First-principles data

Formula & Space group & Case & Functional & Remark & Result \\
\hline
hexagonal MoP & - & (11$\bar{2}$0) surface plane, 6.4 Å film & GGA-PBEsol & - & surface energy σ 2.65 J m-2 \\
ordered Cd$_{0.5}$Hg$_{0.5}$Se$_{0.5}$Te$_{0.5}$ & P3m1 & - & SevenNet-0 (machine-learned potential) & - & frequency of the lowest Γ-point optical mode (negative values denote imaginary frequencies) 23.96 1/cm \\
Y$_{2}$C electride & - & (11$\bar{2}$0) surface plane, 3.6 Å film & r²SCAN & doubtful: it includes the strain energy of another functional's geometry & surface energy σ 1.19 J m-2 \\
CaNi$_{2}$Si$_{2}$ & I4/mmm & (100) surface plane, 3.9 Å film & GGA-PBEsol & - & surface energy σ 1.53 J m-2 \\